## tantalum nitride (TaN) (P-6m2, No. 187), dissolved Cu, element-rich limits at μ$_{i}$ = μ$_{i}$(pure element) or where a vacancy formation energy reaches zero, other compounds neglected
optB86b-vdW on r2SCAN geometries results
remark: the same calculation in r2SCAN missed its lab check
equilibrium activation energy Q for diffusion via Ta vacancies in the Ta-rich limit, measured from its lowest-energy site: 6.12 eV
equilibrium activation energy for diffusion by the Ta vacancy mechanism, relative to its most stable site (N-rich limit): 3.45 eV

## Ta4N3 (I4/mmm), dissolved Cu, an ordered alloy, rich limits set by the pure elements or spontaneous vacancies, ignoring other compounds
optB86b-vdW on r2SCAN geometries results
remark: the same calculation in r2SCAN missed its lab check
equilibrium activation energy Q for diffusion via Ta vacancies in the Ta-rich limit, measured from its lowest-energy site: 4.59 eV
equilibrium activation energy for diffusion by the Ta vacancy mechanism, relative to its most stable site (N-rich limit): 3.80 eV

## tantalum disilicide (TaSi$_{2}$) (P6$_{2}$22, No. 180), dissolved Au, element-rich limits at μ$_{i}$ = μ$_{i}$(pure element) or where a vacancy formation energy reaches zero, other compounds neglected
optB86b-vdW on r2SCAN geometries results
remark: the same calculation in r2SCAN missed its lab check; this route is in doubt
equilibrium activation energy Q for diffusion via Ta vacancies in the Ta-rich limit, measured from its lowest-energy site: 10.91 eV
equilibrium activation energy for diffusion by the Ta vacancy mechanism, relative to its most stable site (Si-rich limit): 7.51 eV

## ditantalum nitride (Ta$_{2}$N) (P-31m, No. 162), dissolved W, element-rich limits at μ$_{i}$ = μ$_{i}$(pure element) or where a vacancy formation energy reaches zero, other compounds neglected
optB86b-vdW on r2SCAN geometries results
remark: the same calculation in r2SCAN missed its lab check
equilibrium activation energy Q for diffusion via Ta vacancies in the Ta-rich limit, measured from its lowest-energy site: 6.11 eV
equilibrium activation energy for diffusion by the Ta vacancy mechanism, relative to its most stable site (N-rich limit): 4.56 eV

## tantalum carbide (TaC) (Fm-3m, No. 225), dissolved Mo, element-rich limits at μ$_{i}$ = μ$_{i}$(pure element) or where a vacancy formation energy reaches zero, other compounds neglected
r2SCAN results
remark: this method missed its lab check; this route is in doubt
equilibrium activation energy Q for diffusion via Ta vacancies in the Ta-rich limit, measured from its lowest-energy site: 7.47 eV
equilibrium activation energy for diffusion by the Ta vacancy mechanism, relative to its most stable site (C-rich limit): 6.84 eV

## Ta2C (P-3m1), dissolved Si, rich limits set by the pure elements or spontaneous vacancies, ignoring other compounds
PBEsol on r2SCAN geometries results
remark: the same calculation in r2SCAN missed its lab check
equilibrium activation energy Q for diffusion via Ta vacancies in the Ta-rich limit, measured from its lowest-energy site: 9.09 eV
equilibrium activation energy for diffusion by the Ta vacancy mechanism, relative to its most stable site (C-rich limit): 7.31 eV